compound; case; theory; transition-state Bader charge of the reacting O atom [e]; transition-state Bader charge of the reacting Si atom [e]
TiN(111), with a full layer of O in the places of the next N, and H on one O in three; "reaction C5H13O2Si* + H2 → C5H14O2Si + H* at a full inhibitor layer of trimethoxy(propyl)silane (bound by Si(nPr)(OMe)3 + H* → SiC5H13O2* + CH4O; 1.8 per nm²), 1.62 nm² cell"; r2SCAN+rVV10; -1.32; 3.10